Simulation summary

compound	space group	method	calculated electronic band gap [eV]
NiV2Se4S2	C2/m, no. 12	DFT-HSE06	0.00